First-principles data

hexagonal MoTe2 (2H, P63/mmc) with 6.25% F occupancy of the Te site (1.6×10²¹ F atoms/cm³), bulk, supercell with neutral dopants, fixed undoped r2SCAN+rVV10 lattice, Wyckoff site symmetry 3m, spin-orbit coupling omitted
functional: LAK on r2SCAN+rVV10 geometries
remark: not checked against measurements; another form is close in energy, and other methods may prefer it
theoretical VBM-referenced mean energy of the in-gap impurity band (IB) for minority spin: 1.03 eV
theoretical lower edge of the minority-spin impurity band in the gap relative to the VBM: 0.55 eV
theoretical highest energy of the dopant-induced gap band in the minority spin channel with respect to the VBM: 1.57 eV
band filling of the minority-spin impurity states in the gap: 0.0 %
in-gap IB weight on F (minority spin, ↓): 1 %
projection of the spin-down (minority) in-gap impurity band onto the atoms adjacent to F: 60 %

2H-MoTe2:P (P63/mmc, [P] = 4.1×10²⁰ cm⁻³, 1.56% of Te sites), bulk layered host at its undoped r2SCAN+rVV10 lattice constants, regularly spaced neutral dopants, without spin-orbit effects
functional: TASK on r2SCAN+rVV10 geometries
remark: not checked against measurements; its carriers are neither clearly free nor bound; the valence band edge is ill-defined
theoretical VBM-referenced mean energy of the in-gap impurity band (IB) for minority spin: 0.28 eV
theoretical lower edge of the minority-spin impurity band in the gap relative to the VBM: 0.26 eV
theoretical highest energy of the dopant-induced gap band in the minority spin channel with respect to the VBM: 0.31 eV
band filling of the minority-spin impurity states in the gap: 1 %
in-gap IB weight on P (minority spin, ↓): 16 %
projection of the spin-down (minority) in-gap impurity band onto the atoms adjacent to P: 21 %